DFT results

α-SnO (space group P4/nmm), sheet, 2 layers
functional: optB88-vdW
EA: 3.26 eV
experimental value: SnO (P4/nmm): electron affinity = 3.8 eV (printed film about 4 nm thick, UPS)

HfZr3Si4 (space group Pm)
functional: r²SCAN
electronic density of states near the Fermi level (within about 0.4 eV): 0.265 states/eV per atom

Ni2Al3 (10-11) surface (space group No. 166), 9.5 Å thin film
functional: EAM (force field)
surface energy γ: 1.55 J m⁻²

AlCuCo (110) surface (space group No. 216), 3.9 Å thin film
functional: GGA-PBEsol
surface energy γ: 1.44 J m⁻²

Ni2CoMg6 (space group No. 3)
functional: GGA-PBEsol
magnetic moment per atom: 0.09 Bohr magnetons per atom

GaTaO4 (gallium tantalate) (space group No. 141), (110) surface plane, 4.5 Å thin film
functional: GGA-PBEsol
mean distance to the closest neighbouring atom: 1.920 Å
slab thickness between the outermost nuclei: 4.097 Å
shortest interatomic distance: 1.877 Å

Ni3Pt2 (100) surface (space group No. 12), 11.2 Å thin film
functional: GGA-PBEsol
electron work function: 5.12 eV

MoNi4 (space group I4/m), (001) surface, 7.0 Å film
functional: GGA-PBE
electronic density of states near the Fermi level (within about 0.2 eV): 1.019 states/eV per atom

alumotantite (aluminum tantalate), neutral point defect v_{O} (next to 2 Al and 1 Ta), relative to the pure elements, supercell of 48 atoms
functional: GGA-PBE
remark: doubtful: it includes the strain energy of another functional's geometry
defect formation enthalpy ΔHf: 6.59 eV

In4CuAg (100) surface (space group No. 97), 6.9 Å thin film
functional: PET-OMAD-S (machine-learned potential)
surface energy γ: 0.65 J m⁻²

wurtzite aluminum arsenide (10-10) surface, 10.5 Å thin film
functional: PBE+D3(BJ)
remark: doubtful: it includes the strain energy of another functional's geometry
surface energy γ: 0.86 J m⁻²

AuCu3OS (space group R3m), (11-20) surface, 6.6 Å film
functional: GGA-PBE
VBM depth below vacuum: 5.19 eV

NiRu (space group P4/mmm)
functional: r2SCAN+rVV10
remark: doubtful: it includes the strain energy of another functional's geometry
heat of formation: 0.18 eV/atom

Mo2W3 (010) surface (space group No. 69), 8.9 Å thin film
functional: GGA-PBEsol
electron work function: 4.86 eV

TaMoN2 (space group P3m1), Nb substituting for Mo (site 2 of 2), 1 in 8
functional: GGA-PBEsol
electronic density of states near the Fermi level (within about 0.4 eV): 0.304 states/eV per atom

MoSSe (space group No. 187), point defect Sb_{Se}, 1 out of 8
functional: PBE+D3(BJ)
a: 3.207 Å
unit-cell edge length c: 12.55 Å
avg. dopant–NN distance (3 neighbors): 2.766 Å
volumetric strain based on volume per atom: 1.047 %